a free-standing (001) film of 2 cation layers cut from polar orthorhombic (Pca21) HfO2, polar axis c, with 2 H2O taken up on each face per 26 Å² cell / HSE06 on r2SCAN+rVV10 geometries (remark: not checked against measurements; it may have no barrier to the lower form; sensitive to the arrangement of H; only metastable; the k-mesh can miss a band edge) / ionisation energy of the positively polarised face 6.06 eV / ionisation energy at the polarisation's negative face 6.49 eV / electron affinity of the positive polar surface 0.72 eV / electron affinity E_vac − E_C on the side with negative bound polarization charge 1.15 eV / calculated E_gap (counting any surface states) 5.34 eV
unsupported (-111) nanosheet comprising 3 cationic layers of m-ZrO2 (P21/c), H2O uptake: 4 per 44 Å² per face / HSE06 on r2SCAN+rVV10 geometries (remark: not checked against measurements; some molecules are loosely bound and turn easily; sensitive to the arrangement of H; the k-mesh can miss a band edge) / surface ionization potential on the side where the vacuum level lies higher 6.38 eV / electron affinity χ on the side with the higher vacuum level 0.92 eV
unsupported (110) nanosheet comprising 8 cationic layers of m-Hf0.5Zr0.5O2 (P21/c), cations ordered in alternating Hf and Zr planes, 1 NH3 per surface, in-plane cell area 38 Å² / one-shot HSE06 on r2SCAN+rVV10 orbitals and geometries (remark: this method missed its lab check; sensitive to the arrangement of H; the k-mesh can miss a band edge) / ionization energy from the bulk VBM at the surface with the higher vacuum level 5.67 eV / E_vac − E_VBM(bulk) on the side with the lower vacuum level 5.50 eV